First-principles data

At the PET-OMat-S (machine-learned potential) level, the zinc magnesium nitride ZnMg₂N₂ in P-3m1, No. 164 shows a minimum optical phonon frequency ω_min at the Γ point (imaginary modes negative) of 81.79 cm^-1.

At the PET-MAD-S 1.6 (machine-learned potential) level, intermetallic ScCu₂ in I4/mmm, No. 139 (+1.6% (001) biaxial strain) shows an E(ε) − E(0) of 3.320 meV per atom and an average in-plane stress (tensile positive) of 2.220 GPa.

According to DFT-LDA, SnSi₂Ge₃ in I-4m2, No. 119 (+3% (001) biaxial strain) has an average in-plane stress (tensile positive) of 3.602 GPa.

At the PET-OMat-S+D3(BJ) (machine-learned potential) level, ordered WS₁.₅Se₀.₅ in Cm, No. 8 (under an applied pressure of 3 GPa) shows an atomic volume of 17 Å^3/atom.

According to r²SCAN+D3(BJ), a sheet of ordered GaSe₀.₂₅S₀.₇₅ (uniaxially strained in-plane by -0.8%, normal to a shortest lattice vector) (remark: doubtful) has an IP of 6.4 eV.

According to DFT (PBE), Nb₃RuCN₂ in I4mm, No. 107 (under an applied pressure of 4 GPa) has an atomic volume of 12 Å^3/atom.

According to DFT (PBEsol), the lead bismuth tantalum oxide Pb₂BiTaO₆ in Amm2, No. 38 has an electron effective mass m* of 0.52 m0.

At the GLLB-SC level, ordered SnS₁.₂₅Se₀.₇₅ in P3m1, No. 156 (+3% (0001) biaxial strain) shows a hole effective mass (harmonic mean over directions) of 0.893 m0.